Computed values

crystal; system; functional; remark; stable defect charge at EF − EV = 0, with EV that of a-ZrO2 [e]; q at EF = E_CBM of amorphous ZrO2 [e]
V_O near the a-ZrO2/a-Al2O3 interface; 5.2 Å deep in the a-Al2O3 layer measured from interface 1, bonded to 3 Al; r2SCAN; "one site in one model; shallow levels aren't counted; a nearby site is lower; a lower state of another sort isn't counted; a lower structure may be missing"; 2; 0.00
V_O near the a-ZrO2/a-SiO2 interface; 5.6 Å deep in the a-SiO2 layer measured from interface 2, bonded to 2 Si; r2SCAN; "one site in one model; shallow levels aren't counted; includes a wider rearrangement of the stack"; 2; 0.00